Simulation summary

Formula & Space group & Functional & Remark & Result \\
\hline
wurtz-stannite AgCd$_2$GaS$_4$ & - & HSE06 with spin-orbit coupling where it matters, averaged at 300 K, over all directions & - & HSE06 mean hole effective mass m$_h$* 1.07 mₑ \\
WAl4 & Cmmm & DFT (r2SCAN) & the magnetic order is undecided & net magnetic moment μ 0.1 μB per atom \\